Cu₄Cd₂Zn in R3̄ by a learned potential, quasi-harmonic to first order, on a structure that the potential relaxed and DFT didn't -> mean Grüneisen parameter at 300 K by a learned potential 2.19, thermal pressure coefficient at 300 K by a learned potential 6.00 MPa/K, thermal expansion along a at 300 K by a learned potential 20.0 10⁻⁶/K, thermal expansion along b at 300 K by a learned potential 20.0 10⁻⁶/K, thermal expansion along c at 300 K by a learned potential 18.7 10⁻⁶/K